Simulation summary

Task: estimate the PBE0-D3(BJ)//ωB97X-D3(BJ) result for the gas-phase dissociative electron attachment e⁻ + FeCp2 → FeCp⁻ + Cp (remark: not checked against measurements).
Answer: thermochemical onset at 0 K 3.22 eV